Computed values

Li3UO4 (I4/mmm) was studied in hybrid DFT (HSE06), where its calculated E_gap equals 3.41 eV.